crystal & case & theory & remark & log10 of the reverse reaction rate per site in s⁻¹ at unit coverages and 300 °C \\
\hline
Si2H6* → SiH3SiH2* + H* on Mo(110) already carrying 10.7 × 10¹⁴ O adatoms/cm² & 1.12 nm² surface supercell & harmonic transition-state theory on optB88-vdW//rev-vdW-DF2 & the same calculation in rev-vdW-DF2 missed its lab check on clean surfaces' barriers; the layer rearranges into a lower form than its reference; the layer rearranges into a higher form than its reference, and a lower one may exist; an adsorbed state may be short-lived; the layer has a lower arrangement that the search missed; the barrier may be too low, as DFT didn't follow the whole path & 2.7 \\